DFT results

compound & symmetry & case & method & 1D u_rms (Y, 298 K, ML potential) [Å] \\
\hline
YCu3Zn2 & P6/mmm & element: Y & PET-MAD, harmonic, on a structure that the potential relaxed and DFT didn't & 0.109 \\